When a neutral vacancy on the S sublattice (site 2 of 2) in orthorhombic Cd3ZnS3Se (Ima2) (relative to the pure elements, supercell of 32 atoms) is calculated with MACE-MPA-0 (machine-learned potential), the E_f is 2.62 eV.
When a neutral vacancy on the Mn sublattice in rhombohedral MnBi2Te4 (manganese bismuth telluride) (R-3m) (relative to the pure elements, supercell of 28 atoms) is calculated with PBE+D3(BJ), the E_f is 0.51 eV.
We ran DFT (LDA) on a neutral vacancy on the Sb sublattice in rhombohedral GeBiSbTe4 (R3m) (relative to the pure elements, supercell of 28 atoms) (remark: doubtful: it includes the strain energy of another functional's geometry) and found that its E_f is 1.63 eV.
When neutral antisite Cd on the Zn sublattice (site 1 of 2) in trigonal Mg3CdZn2O6 (magnesium cadmium zinc oxide) (P3m1) (relative to the pure elements, supercell of 36 atoms) is calculated with SevenNet-l3i5 (machine-learned potential), the E_f is 1.00 eV.
When a neutral In vacancy in Sc2InN3 (P-3m1) (48-atom cell, from the pure elements) is calculated with r2SCAN+rVV10, the E_f is 5.65 eV.
We ran DFT (r2SCAN) on a neutral vacancy on the Cu sublattice in orthorhombic copper gallium disulfide (Pmn2_1) (relative to the pure elements, supercell of 32 atoms) and found that its E_f is 0.47 eV.
When a neutral N vacancy (next to 2 Mo and 4 W) in WMoN2 (Pmm2) (32-atom cell, from the pure elements) is calculated with DFT (r2SCAN) (remark: doubtful: it includes the strain energy of another functional's geometry), the E_f is 0.20 eV.
We ran SevenNet-0 (machine-learned potential) on a neutral vacancy on the O sublattice (site 5 of 6) in monoclinic Ga3AlO6 (gallium aluminum oxide) (Cm) (relative to the pure elements, supercell of 30 atoms) and found that its E_f is 5.17 eV.
When a neutral Zr-on-Mo antisite in ZrMoS4 (P-6m2) (24-atom cell, from the pure elements) is calculated with DFT (LDA) (remark: doubtful: it includes the strain energy of another functional's geometry), the E_f is -1.41 eV.
We ran DFT (LDA) on a neutral Ag-on-Zr antisite in ZrAg (R-3m) (32-atom cell, Zr-rich) (remark: doubtful: it includes the strain energy of another functional's geometry) and found that its E_f is 0.04 eV.
When a neutral vacancy on the P sublattice (next to 4 Al, 1 Ga and 1 Sc) in tetragonal ScGaAl2P4 (scandium gallium aluminum phosphide) (P4/mmm) (32-atom supercell at +3% equibiaxial strain parallel to (001), pure elements as reservoirs) is calculated with DFT-PBE (remark: doubtful: it includes the strain energy of another functional's geometry), the E_f is 0.97 eV.
When a neutral Au vacancy in BaAu2 (P6/mmm) (36-atom cell, Ba-rich) is calculated with DFT (r2SCAN), the E_f is -0.29 eV.
When neutral H at an interstitial site in tetragonal RhNiAs (rhodium nickel arsenide) (P4/nmm) (relative to the pure elements, supercell of 24 atoms) is calculated with PET-OMat-S (machine-learned potential), the E_f is 1.04 eV.
We ran PBE+D3(BJ) on a neutral vacancy on the Te sublattice (site 4 of 6) in monoclinic BiSb3Te6 (Cm) (relative to the pure elements, supercell of 30 atoms) and found that its E_f is 1.58 eV.
We ran MACE-MPA-0 (machine-learned potential) on neutral O at an interstitial site in hexagonal Na2Be3S4 (sodium beryllium sulfide) (P-6m2) (relative to the pure elements, supercell of 27 atoms) and found that its E_f is -2.64 eV.
When a neutral vacancy on the Ga sublattice in hexagonal AuGaO2 (gold gallium oxide) (P6_3/mmc) (relative to the pure elements, supercell of 32 atoms) is calculated with PET-OMat-S (machine-learned potential), the E_f is 5.84 eV.
We ran DFT (LDA) on a neutral In vacancy in InGa2AlAs4 (P-4m2) (64-atom cell, from the pure elements) (remark: doubtful: it includes the strain energy of another functional's geometry) and found that its E_f is 2.99 eV.
We ran WC on a neutral vacancy on the Ge sublattice (next to 2 S and 1 Te) in a sheet of Ge4S2SeTe (relative to the pure elements, supercell of 32 atoms) (remark: doubtful: it includes the strain energy of another functional's geometry) and found that its E_f is 0.59 eV.
We ran DFT-PBE on a neutral vacancy on the Ru sublattice in trigonal HfTiRuN3 (hafnium titanium ruthenium nitride) (P3m1) (relative to the pure elements, supercell of 24 atoms) (remark: doubtful: it includes the strain energy of another functional's geometry) and found that its E_f is -2.41 eV.
When a neutral C vacancy (site 2 of 3) in SiC (P3m1) (24-atom cell, C-rich) is calculated with MACE-MPA-0+D3(BJ) (machine-learned potential), the E_f is 2.38 eV.
When neutral antisite Cu on the Mg sublattice in monoclinic MgCu2O4 (magnesium copper oxide) (C2/c) (relative to the pure elements, supercell of 28 atoms) is calculated with PET-OMat-S (machine-learned potential), the E_f is 4.90 eV.
We ran DFT (LDA) on a neutral Si self-interstitial in monoclinic Sn2Ge3Si3 (Pm) (relative to the pure elements, supercell of 32 atoms) (remark: doubtful: it includes the strain energy of another functional's geometry) and found that its E_f is 2.08 eV.
We ran WC on a neutral O interstitial in Mg4ZrTiO8 (C2/m) (28-atom cell, from the pure elements) (remark: doubtful: it includes the strain energy of another functional's geometry) and found that its E_f is 1.21 eV.
When a neutral vacancy on the Te sublattice (next to 3 Sc) in trigonal Sc2Ge2Te5 (P-3m1) (relative to the pure elements, supercell of 36 atoms) is calculated with SevenNet-0 (machine-learned potential) (remark: doubtful: it includes the strain energy of another functional's geometry), the E_f is 2.09 eV.
We ran DFT-PBEsol on a neutral vacancy on the O sublattice (next to 4 Zn) in trigonal MgCdZn2O4 (magnesium cadmium zinc oxide) (P3m1) (relative to the pure elements, supercell of 32 atoms) and found that its E_f is 3.98 eV.
We ran DFT-PBE on a neutral vacancy on the Ti sublattice in orthorhombic TiPtSi (titanium platinum silicide) (Pnma) (relative to the pure elements, supercell of 24 atoms) and found that its E_f is 2.97 eV.
When a neutral vacancy on the Hg sublattice (site 5 of 5) in monoclinic Hg5S3Te2 (Cm) (relative to the pure elements, supercell of 30 atoms) is calculated with DFT-PBE, the E_f is 1.17 eV.
When a neutral Ge self-interstitial in trigonal GeSi5 (P3m1) (36-atom cell, Ge-rich growth conditions) is calculated with DFT (r2SCAN) (remark: doubtful: it includes the strain energy of another functional's geometry), the E_f is 3.59 eV.
When a neutral vacancy on the O sublattice (next to 3 Mg and 1 Zn) in rhombohedral MgZnO2 (magnesium zinc oxide) (R3m) (relative to the pure elements, supercell of 28 atoms) is calculated with DFT (r2SCAN), the E_f is 5.78 eV.
When a neutral vacancy on the Y sublattice in rock-salt yttrium monoselenide (Fm-3m) (32-atom cell, Y-rich growth conditions) is calculated with DFT (r2SCAN) (remark: doubtful), the E_f is 0.45 eV.
When a neutral As vacancy (next to 4 In) in InGaAs2 (P3m1) (32-atom cell, from the pure elements) is calculated with DFT-PBE, the E_f is 2.08 eV.
When neutral Li at an interstitial site in trigonal GaAl5Sb6 (gallium aluminum antimonide) (P3m1) (relative to the pure elements, supercell of 36 atoms) is calculated with SCAN (remark: doubtful: it includes the strain energy of another functional's geometry), the E_f is 0.34 eV.